Computed values

[r2SCAN ΔSCF on r2SCAN+rVV10 geometries] clean (001) face of TiSi2 in the C54 structure, surface Ti atom (bonded to 7 Si, and to F of the adsorbate; 0.1 Å above the adsorbate-free surface's top heavy atom) beside intact adsorbed MoF6, surface coverage 0.64 nm⁻² (remark: its lab check passed, but had no case like this; the thin slab distorts; the surface is metastable, as it has a lower form; partly dissociated, with a bond stretched by over 18%; at best metastable, as a reacted form is lower; a bond of the surface opens): Ti 2p3/2 core-level shift with respect to the substrate line = 0.78 eV, initial-state part of BE(Ti 2p3/2) − BE(substrate Ti 2p3/2) = 1.03 eV, final-state (screening) contribution to the Ti 2p3/2 binding energy shift from the substrate line = -0.25 eV
[RPBE ΔSCF on r2SCAN+rVV10 geometries] clean TiN(100) surface, surface Ti atom (bonded to 5 N, and to F of the adsorbate; 0.1 Å above the adsorbate-free surface's top heavy atom; one of 4 alike) beside reacted SF6 (split into F2S (with no bond to the surface) and 4 × F (on Ti)), surface coverage 0.86 nm⁻² (remark: its lab check passed, but had no case like this; other products may be lower): Ti 2p3/2 core-level shift with respect to the substrate line = 0.83 eV